DFT results

amorphous Si₄₀C₄₄H₆₀ (SiC:H, [H] = 42 at.%), reaction Si-C + CH3OH → Si-OCH3 + H-C of one molecule with one Si-C bond, one site picked for a low TS, d(Si–C) = 1.88 Å, CN(attacked Si) = 4 C, CN(leaving C) = 4 Si, ∠Si–C–Si = 85°, 119°, 137° to the bond
functional: r2SCAN on r2SCAN+rVV10 geometries
remark: barely checked against measurements; the glass is a bond-switching model; other bonds change too; probably about 0.2 eV too low, to judge by coupled cluster on molecules; the attacked bond doesn't fully break
energy of the activated complex relative to the free gas and the bare glass: 1.52 eV
reaction barrier measured from the molecule's most stable state beside the bond: 1.41 eV

Al₂O₃ film on the In-terminated InP(001) substrate, In dangling bond (backed by two P and one O) (charge +1; 0.9 Å into the InP from the interface; nearest its centre are In at 0.0 Å, O at 2.1 Å and P at 2.5 Å) in a stack
functional: PBEsol on HSE06 geometries
remark: atoms' shifts narrowly missed their lab check; one small model of the interface; includes a wider rearrangement of the stack
initial-state In 3d core-level shift (CLS) in binding energy due to the defect for a single atom at 3.6 Å from its centre (higher in value of 2 inequivalent sites there): 0.24 eV
defect-induced initial-state In 3d CLS of a single atom at 3.8 Å from the centre of the defect: 0.31 eV
defect-induced initial-state O 1s CLS of a single atom at 3.9 Å from the centre of the defect: 0.31 eV
defect-induced initial-state In 3d CLS of a single atom at 4.1 Å from the centre of the defect: 0.15 eV
defect-induced initial-state P 2p CLS of a single atom at 4.1 Å from the centre of the defect: 0.20 eV
defect-induced O 1s core-level binding energy shift (initial-state approximation, mean of 2 atoms at 4.2 Å from the defect centre, lower-valued of 2 groups there): 0.21 eV

SiH₂Cl₂ on Ge(110) terminated by one H atom per surface Ge atom, 0.74 intact molecules per nm²
functional: r2SCAN+rVV10
remark: not checked against measurements
adsorption energy, negative when adsorption is favourable: -0.27 eV

β-Si₃N₄(0001) surface with 6.0 NH₂/nm² and 6.0 NH/nm², reaction N-H* + InEt3 → N-InEt2* + C2H6 (first ligand exchange), in-plane supercell area of 1.50 nm²
functional: HSE06-D3(BJ)//r2SCAN+rVV10 with a ωB97M-V cluster correction
remark: r2SCAN+rVV10 missed its lab check on barriers
activation energy from the adsorbed state: 1.51 eV
transition-state energy relative to the separated reactants: 0.20 eV
reverse barrier from the adsorbed products: 1.54 eV
overall barrier Eb (biggest climb from any state to a downstream state, up to and including desorption): 1.51 eV

reaction MoH2Cp2(g) + 26/3 O3(g) → Mo(s) + 10 CO2(g) + 6 H2O(g)
functional: RPBE//rev-vdW-DF2
remark: this method missed its lab check, putting depositions too far uphill
reaction energy (electronic): -67.14 eV
Gibbs free energy change at 200 °C for gaseous reactants and products each at 1 bar: -70.82 eV
Gibbs free energy change at 300 °C for gaseous reactants and products each at 1 bar: -71.71 eV
Gibbs free energy change at 400 °C for gaseous reactants and products each at 1 bar: -72.58 eV

amorphous oxide with a metal composition of In:Ga:Zn = 3:1:1, Ga atom (bonded to 4 O; 2.88 Å from the defect) at interstitial H (charge -1; as a hydroxyl; nearest metals Ga at 2.4 Å, In at 2.5 Å, In at 2.6 Å, Ga at 2.9 Å and In at 3.1 Å)
functional: LAK on r2SCAN geometries
remark: such values missed their lab check; a learned potential made the glass; it may ionize in a larger cell; metals trap two of the electrons, and in HSE06 such forms are almost never as stable as charge +1; includes a lasting rearrangement of the glass
⁷¹Ga quadrupole coupling constant (C_Q): -19.1 MHz

reaction Ni(CH2CHCH2)(Cp)* → Ni(CH2CHCH2)* + (Cp)* on Ni/Si-terminated NiSi(111) precovered with 7.8 Ni per nm², in-plane cell area 1.16 nm²
functional: RPBE//rev-vdW-DF2
remark: an adsorbed state may be short-lived; only an estimate, as no saddle converged
forward activation barrier from the adsorbed reactant: 0.04 eV

missing O atom near the interface of amorphous La₂O₃ with amorphous HfO₂, d = 5.4 Å from interface 1 into a-HfO₂, local coordination 3 × Hf
functional: TASK
remark: one site in one model; the carrier is trapped on other atoms nearby; the same calculation in HSE06 missed its lab check
effective correlation energy U for defect charge q = -1: -0.29 eV